DFT results

At the DFT (r2SCAN) level, V_O near the a-HfO2/a-InGa3Zn2O8 interface (mixed Hf/Zn coordination (2 Hf, 1 Zn), 0.9 Å inside a-HfO2 from interface 2) (remark: one site in one model; shallow levels aren't counted; a lower structure may be missing) shows an only stable charge state within the gap of amorphous InGa3Zn2O8 of 2 e.
According to hybrid DFT (HSE06), V_O near the a-Al2O3/a-InGa3Zn2O8 interface (at a depth of 1.9 Å in amorphous Al2O3 from interface 2, 2-fold coordinated by Al) (remark: one site in one model; shallow levels aren't counted; a lower structure may be missing) has an only stable charge state within the gap of amorphous InGa3Zn2O8 of 2 e.